First-principles data

GaScInN3 (Cc); r2SCAN (remark: doubtful); harmonic average of the effective mass of holes over crystal directions 2.699 m_0
Al3As3In2P2 (#5), (100) face, 13.6 Å thick film; PBEsol; valence band maximum below the vacuum level 4.74 eV
Ac2S2Te (#164); HISS; calculated VBM–CBM gap 3.37 eV
Ta10W (C2/m), (001) surface, 12.3 Å film; HSE03; average DOS within approximately ±0.2 eV of the Fermi level 1.031 states/eV per atom
Br2Pb3S2, thin (001)-oriented layer, ca. 8 Å thick, in the ordered crystal's own setting; optB86b-vdW; calculated VBM–CBM gap 1.73 eV
Al6CuNiPt2 (#156), (11-20) face, 4.1 Å thick film; HSE06 (remark: doubtful: it includes the strain energy of another functional's geometry); surface energy 1.55 J/m2
FrLiO4W (#82), neutral oxygen self-interstitial, 28-atom supercell, elemental reference states; PBEsol (remark: doubtful: the cell isn't fully relaxed); E_f 2.92 eV
AlAu (#140), silicon incorporated on the aluminum sublattice, substitution level 1/16; WC; average DOS within approximately ±0.4 eV of the Fermi level 0.245 states/eV per atom
MgRhScZn (#216), (110) face, 4.5 Å thick film; HSE06; average DOS within approximately ±0.2 eV of the Fermi level 0.734 states/eV per atom
MoNb6 (#12), (100) face, 15.3 Å thick film; r2SCAN; ⟨d_NN⟩ 2.762 Å; height difference between the highest and lowest nuclei in the film 14.01 Å; minimum interatomic distance 2.588 Å
AgCa2In8 (#123), neutral indium vacancy (site 1 of 3), 33-atom supercell; r2SCAN; average DOS within approximately ±0.4 eV of the Fermi level 0.395 states/eV per atom
Ga2In3Sn2 (#12); OFR2; average DOS within approximately ±0.2 eV of the Fermi level 0.429 states/eV per atom
Cd2HgZn3S6 (P3m1), As substituting for S (next to 1 Hg and 3 Zn), 1 in 18; PBEsol (remark: doubtful: the moment doesn't fit the electron count, so bands are partly filled on this k-mesh); calculated maximum bandgap in the neighbourhood of the Fermi energy 0.761 eV; calculated electronic gap between occupied and empty levels 0.000 eV
Mg3Pd2PtY3 (#157), neutral antisite platinum on the yttrium sublattice, 54-atom supercell; HSE06; average DOS within approximately ±0.4 eV of the Fermi level 0.544 states/eV per atom
Sn2V (#181), (11-20) face, 11.3 Å thick film; PBEsol (remark: doubtful); total magnetic moment per atom 0.35 μ_B/atom
La2PtSi2 (#12), neutral silicon vacancy (9-fold site), 30-atom supercell, elemental reference states; PET-OMat-S (machine-learned potential); E_f 2.02 eV